First-principles data

double perovskite Ba₂CdWO₆, pressurized to 3 GPa by HSE06@PBE -> calculated VBM–CBM gap 4.80 eV
Cu₂In₂Te₃S (space group No. 5), +0.8% strain applied along the [001] axis by GW (G0W0@HSE06) -> calculated smallest direct gap 0.975 eV
YScOS2 (space group P4/nmm), on the lattice of LaScOS2 by PBEsol+SOC -> calculated smallest direct gap 0.192 eV
TiGa₂ (space group No. 65), +2.4% strain applied along the [010] axis by r2SCAN-L -> average DOS within approximately ±0.2 eV of the Fermi level 0.442 states/eV per atom
Hg₃SbI₃ (space group No. 6) by TASK -> electron effective mass 0.09 m_e
ordered Sr₀.₂₅Ca₀.₇₅Ni (space group No. 156) by DFT-r2SCAN -> E_f -0.09 eV atom⁻¹
PrAg₂Ga₂ (space group No. 139) by DFT-PBEsol -> total magnetic moment per atom 0.47 μB/atom
Au3Cu4In2 (space group C2/m) by SevenNet-l3i5 (machine-learned potential) -> Hill shear modulus 13.72 GPa, E_VRH 39.53 GPa, Poisson's ratio (Hill) 0.440, longitudinal acoustic velocity (polycrystalline average) 3.231 km s⁻¹, transverse acoustic velocity v_T in polycrystalline form 1.057 km s⁻¹, Debye temperature from elastic constants 141.7 K
Ca₃Ga₄Pb₂ (space group No. 12) by PET-OMat-S (machine-learned potential) -> cell volume per atom 25.8 Å³ per atom
Ta3Ni4 (space group I4/mmm), +1.6% biaxial strain in the (110) plane by DFT-PBEsol -> average DOS within approximately ±0.2 eV of the Fermi level 0.518 states/eV per atom, strain energy 8.983 meV per atom, average in-plane normal stress (+ tensile, − compressive) 6.437 GPa
CaHg₃STe₃ (space group No. 38) by DFT-r2SCAN -> E_f -0.45 eV atom⁻¹
MnFe2Ni (space group P4/mmm), +1.6% biaxial strain in the (001) plane, other dimensions held by OFR2 (remark: doubtful) -> average DOS within approximately ±0.2 eV of the Fermi level 0.880 states/eV per atom, average v_F 3.438 10⁵ m/s, spin polarisation in the vicinity of the Fermi level 12.75 %, maximum local spin moment 2.234 μB
Cs₂La₂TeSe₃ (space group No. 156), +1% biaxial strain parallel to (11-20) by DFT-r2SCAN (remark: doubtful) -> electron effective mass 0.61 m_e
Be₈ZrTa₃ (space group No. 69) by DFT-HSE06 -> average DOS within approximately ±0.4 eV of the Fermi level 0.276 states/eV per atom, Hill shear modulus 148.0 GPa, E_VRH 342.1 GPa, Poisson's ratio (Hill) 0.156, longitudinal acoustic velocity (polycrystalline average) 6.618 km s⁻¹, transverse acoustic velocity v_T in polycrystalline form 4.225 km s⁻¹
LaScAl₂O₆ (space group No. 123) by DFT-HSE06 -> calculated smallest direct gap 4.080 eV
Ge₃Sc₂Se₃Te₃ (space group No. 160), +3.6% biaxial strain parallel to (0001) by r2SCAN+rVV10 -> average DOS within approximately ±0.4 eV of the Fermi level 0.269 states/eV per atom, strain energy 19.43 meV per atom, average in-plane normal stress (+ tensile, − compressive) 3.138 GPa
SrNi₂O₆ (space group No. 162) by DFT-PBEsol -> softest optical mode frequency at q = 0 (negative if unstable) 90.46 cm⁻¹
CsPbCO₃H (space group No. 187), pressurized to 4.5 GPa by DFT (LDA) -> electron effective mass 0.08 m_e
In₄AlP₄Sb (space group No. 160), -0.5% strain applied along the [0001] axis by DFT-PBEsol -> cell volume per atom 25.9 Å³ per atom
BaSrAu₂S₂F₂ (space group No. 99) by DFT-r2SCAN -> cell volume per atom 19.8 Å³ per atom
Zr (zirconium) (space group No. 225) by rVV10 -> incompressibility 93 GPa [lab value: Zr (P63/mmc): bulk modulus 89 GPa]
As5P, sheet by DFT-HSE06 -> calculated VBM–CBM gap 0.78 eV
InSbS2 (space group P2/m) by PET-MAD-S 1.6 (machine-learned potential) -> softest optical mode frequency at q = 0 (negative if unstable) 23.50 cm⁻¹
Au3PdSn3 (space group R-3) by DFT-PBEsol -> average DOS within approximately ±0.4 eV of the Fermi level 0.392 states/eV per atom
Sn₃Zn₂Te₅ (space group No. 166) by optPBE-vdW -> average DOS within approximately ±0.2 eV of the Fermi level 0.170 states/eV per atom
ScBi₂S₄ (space group No. 166) by DFT-HSE06 -> calculated VBM–CBM gap 0.00 eV
ordered Sn₀.₇₅Ge₀.₂₅O₂ (space group No. 71) by DFT-PBEsol -> strong-absorption onset (α = 10 μm⁻¹) 3.358 eV, reflectance (589 nm) 15.31 %, optical constant n at 589 nm 2.272, extinction coefficient at 589 nm 0.162, optical constant n at 193 nm 2.377, extinction coefficient at 193 nm 0.781
Pb3SeTe2 (space group P-3m1) by DFT-r2SCAN -> incompressibility 45 GPa
Cr₃Mo₃Ge₂ (space group No. 155) by MS-B86bl -> average DOS within approximately ±0.2 eV of the Fermi level 0.633 states/eV per atom
LiSr₂AuO₄ (space group No. 123), -1% biaxial strain parallel to (001) by DFT-HSE06 -> cell volume per atom 13.7 Å³ per atom
BaMn4O7 (space group P63/m) by SevenNet-0 (machine-learned potential) (remark: not the ground state) -> Hill shear modulus 28.71 GPa, E_VRH 77.82 GPa, elastic constant C11 136.8 GPa, elastic constant C12 85.52 GPa, elastic constant C13 60.76 GPa, elastic constant C33 125.3 GPa
L12 Fe₃Ga, up-up-down spin configuration by DFT-HSE06 (remark: doubtful) -> ΔE vs. the FM-start solution 378.3 meV per Fe atom